First-principles data

In4TeSeS2 (Cm)
functional: PET-OMat-S+D3(BJ) (machine-learned potential)
enthalpy of formation: -0.48 eV per atom

tetragonal NbVAl2 (I4/mmm, #139)
functional: r2SCAN meta-GGA
enthalpy of formation: -0.31 eV per atom

rhombohedral Ti3NbC4 (R-3m, #166)
functional: r2SCAN meta-GGA
enthalpy of formation: -0.98 eV per atom

tetragonal HfTiPd2Cu2Al2 (P-4m2, #115)
functional: vdW-DF-C09
remark: doubtful: it includes the strain energy of another functional's geometry
enthalpy of formation: -0.56 eV per atom

Ba2CoAgC (P4/mmm)
functional: r2SCAN meta-GGA
enthalpy of formation: 0.06 eV per atom

hexagonal Au2Sn3In (P-6m2, #187)
functional: HSE06 hybrid DFT
remark: doubtful: it relaxed to a cell whose proportions differ from the given one's by over 8%
enthalpy of formation: 0.04 eV per atom

tetragonal Sr2ScAgF8 (I4/mmm, #139)
functional: HSE06 hybrid DFT
enthalpy of formation: -3.58 eV per atom

MgZn2WO6 (R3)
functional: GGA-PBEsol
enthalpy of formation: -2.02 eV per atom

Y2Ir2In (Immm)
functional: optB88-vdW
remark: doubtful: it includes the strain energy of another functional's geometry
enthalpy of formation: -0.83 eV per atom

monoclinic YScInGaN4 (Pm, #6)
functional: r2SCAN+D3(BJ)
enthalpy of formation: -1.00 eV per atom

trigonal In2AlNP2 (P3m1, #156)
functional: r2SCAN meta-GGA
enthalpy of formation: -0.38 eV per atom

monoclinic Rb2TeBr3Cl3 (Cm, #8)
functional: MACE-MPA-0 (machine-learned potential)
enthalpy of formation: -1.32 eV per atom